Calculated properties

Ga5W4Ta2B3 (C2, monoclinic)
functional: r2SCAN
remark: doubtful: the cell and its end members may not have kept one structure
excess enthalpy over a mechanical mixture of Immm TaW2B4 and Immm TaW2Ga4: 265.4 meV per atom